1. gallium zinc oxide (amorphous, 1 Ga per 5 Zn), O atom (bonded to 4 Zn; 3.15 Å from the defect) at an O vacancy holding one H (charge -1; as H on metal; the missing O was bonded to 4 Zn; nearest metals Zn at 1.6 Å, Zn at 1.8 Å, Zn at 2.1 Å, Zn at 2.3 Å and Zn at 3.1 Å): HSE06 on r2SCAN geometries (remark: such values missed their lab check; a learned potential made the glass; it may ionize in a larger cell; metals trap two of the electrons, and in HSE06 such forms are almost never as stable as charge +1) C_Q(¹⁷O) -2.66 MHz
2. amorphous Ga-Zn oxide (Ga:Zn = 1:1), O atom (bonded to 1 Ga and 3 Zn; 3.99 Å from the defect) at interstitial H (charge +1; as a hydroxyl; nearest metals Zn at 2.4 Å, Ga at 2.4 Å, Zn at 2.4 Å, Ga at 2.6 Å and Zn at 3.0 Å): HSE06 on r2SCAN geometries (remark: such values missed their lab check; a learned potential made the glass) C_Q(¹⁷O) 4.10 MHz
3. amorphous 3:1:1 indium-gallium-zinc oxide, O atom (bonded to 2 In and 1 Ga; to 3 In and 1 Ga without the defect; 1.44 Å from the defect) at interstitial H (charge -1; as a hydroxyl; nearest metals Zn at 2.3 Å, In at 2.5 Å, Zn at 2.5 Å, In at 2.7 Å and In at 3.0 Å): r²SCAN (remark: such values missed their lab check; a learned potential made the glass; metals trap two of the electrons, and in HSE06 such forms are almost never as stable as charge +1) C_Q(¹⁷O) 2.70 MHz, EFG asymmetry parameter η 0.39
4. amorphous 2:1:1 indium-gallium-zinc oxide, O atom (bonded to 1 In, 1 Ga and 2 Zn; 3.71 Å from the defect) at interstitial H (charge -1; as a hydroxyl; nearest metals Ga at 2.2 Å, Zn at 2.3 Å, In at 2.4 Å, In at 3.0 Å and In at 3.0 Å): r²SCAN (remark: such values missed their lab check; a learned potential made the glass; it may ionize in a larger cell; metals trap two of the electrons, and in HSE06 such forms are almost never as stable as charge +1) C_Q(¹⁷O) 3.06 MHz, EFG asymmetry parameter η 0.69